Crystal & System & Method & Remark & ΔE$_{diss}$(0 K) [eV] \\
\hline
gas-phase bond fission of YI$_{3}$ yielding YI$_{2}$ + I & - & PBE0-D3(BJ)//ωB97X-D3(BJ) & not checked against measurements & 3.88 \\
the gas-phase dissociation NiOCl → NiO + Cl & - & CCSD(T)//ωB97X-D3(BJ) & not checked against measurements; some of this molecule's thresholds have a large triples correction & 3.54 \\
gas-phase bond fission of CF$_{3}$CHF yielding CF$_{3}$CH + F & parent molecule: 1,2,2,2-tetrafluoroethyl radical & r2SCAN-D4//ωB97X-D3(BJ) & not checked against measurements & 5.11 \\
the gas-phase dissociation GeMe2(OMe) → GeMe2 + OCH3 & - & B2GP-PLYP-D3(BJ)//ωB97X-D3(BJ) & not checked against measurements; a structure keeps a stray imaginary mode & 2.73 \\
gas-phase dissociation InPhCl2 → InCl2 + Ph & - & r2SCAN-D4//ωB97X-D3(BJ) & not checked against measurements & 2.80 \\
the gas-phase dissociation SiOFBr → SiOBr + F & - & CCSD(T)//ωB97X-D3(BJ) & not checked against measurements & 6.09 \\
gas-phase bond fission of CHI$_{3}$ yielding CI$_{3}$ + H & - & PBE0-D3(BJ)//ωB97X-D3(BJ) & not checked against measurements & 3.70 \\
gas-phase dissociation NEtMe → CH3NCHCH3 + H & parent molecule: ethylmethylaminyl radical & r2SCAN-D4//ωB97X-D3(BJ) & not checked against measurements & 1.42 \\
gas-phase bond fission of MoClBr$_{4}$ yielding MoBr$_{4}$ + Cl & - & B2GP-PLYP-D3(BJ)//ωB97X-D3(BJ) & not checked against measurements & 2.05 \\
gas-phase bond fission of SeO$_{2}$(OH) yielding SeO(OH) + O & - & ωB97M-V//ωB97X-D3(BJ) & not checked against measurements & 2.43 \\
gas-phase dissociation SnH2Et → SnHEt + H & - & B2GP-PLYP-D3(BJ)//ωB97X-D3(BJ) & not checked against measurements & 1.92 \\
reaction GaH$_{3}$(AsH$_{3}$)(g) → GaH$_{3}$(g) + AsH$_{3}$(g) & - & CCSD(T)//ωB97X-D3(BJ) & not checked against measurements & 0.35 \\
gas-phase dissociation tBuF → CH3CF(CH2)CH3 + H & parent molecule: tert-butyl fluoride & r2SCAN-D4//ωB97X-D3(BJ) & not checked against measurements & 4.16 \\
gas-phase bond fission of CF$_{3}$CH$_{2}$OCF$_{2}$CHF$_{2}$ yielding CHF$_{2}$CFOCH$_{2}$CF$_{3}$ + F & parent molecule: 1,1,2,2-tetrafluoroethyl 2,2,2-trifluoroethyl ether & PBE0-D3(BJ)//ωB97X-D3(BJ) & not checked against measurements & 5.06 \\
the gas-phase dissociation MoHCl3 → MoCl3 + H & - & B2GP-PLYP-D3(BJ)//ωB97X-D3(BJ) & not checked against measurements & 2.38 \\
gas-phase bond fission of RhO$_{2}$ yielding RhO + O & - & r2SCAN-D4//ωB97X-D3(BJ) & not checked against measurements & 4.63 \\
reaction SnF$_{2}$(NH$_{2}$)$_{2}$(g) → SnF$_{2}$(NH$_{2}$)(g) + NH$_{2}$(g) & - & ωB97M-V//ωB97X-D3(BJ) & not checked against measurements & 3.09 \\
gas-phase dissociation CuCp(OH) → Cu(OH) + Cp & - & B2GP-PLYP-D3(BJ)//ωB97X-D3(BJ) & not checked against measurements; the double hybrid and the other functionals disagree & 1.41 \\
gas-phase dissociation SiH3(tBu) → SiH2(tBu) + H & - & ωB97M-V//ωB97X-D3(BJ) & not checked against measurements & 3.97 \\
the gas-phase dissociation SbOF3 → SbF3 + O & - & CCSD(T)//ωB97X-D3(BJ) & not checked against measurements & 2.12 \\
gas-phase dissociation isoprene → CH2CHC(CH2)2 + H & parent molecule: 2-methyl-1,3-butadiene & B2GP-PLYP-D3(BJ)//ωB97X-D3(BJ) & not checked against measurements; spin-contaminated & 3.81 \\
gas-phase dissociation RuCpCl(CO)2 → RuCp(CO)2 + Cl & - & r2SCAN-D4//ωB97X-D3(BJ) & not checked against measurements & 3.31 \\
the gas-phase dissociation AsCl2(OEt) → AsCl(OEt) + Cl & - & PBE0-D3(BJ)//ωB97X-D3(BJ) & not checked against measurements & 3.40 \\
gas-phase dissociation AlH2(tBu) → AlH2 + tBu & - & CCSD(T)//ωB97X-D3(BJ) & not checked against measurements & 2.95 \\